First-principles data

Pt was studied in PBEsol, where its N(E) within ~0.4 eV of E_F equals 1.501 states/eV per atom.